In the lab, unstrained TlCl (CsCl structure, Pm-3m) shows a smallest direct gap of 3.41 eV (4.2 K, X6+ to X6-). We ran WC on rock-salt TlCl (Fm-3m) (on the lattice of KCl) and found that its calculated Eg^dir is 1.990 eV.
Experimentally, unstrained CaO (Fm-3m) has a band gap of 6.9 eV (direct, optical). We ran HSE06 on rock-salt CaO (Fm-3m) (+2% biaxial strain in the (001) plane) and found that its calculated band-gap energy is 5.23 eV.
We ran r²SCAN on RbScHf2O6 (Amm2) and found that its V/N is 13.8 Å^3/atom.
In experiments on Y2CdS4 (spinel, Fd-3m) at ambient pressure, a = 11.216 Å and the density is 3.94 g/cm³ (calculated from X-ray cell). We ran LDA on Y2CdS4 (Fd-3m) (at 1.5 GPa) and found that its lattice parameter a is 10.94 Å, its mass density is 4.244 g/cc, its mean NN distance is 2.536 Å and its average S-site bond length (4 nearest neighbors) is 2.624 Å.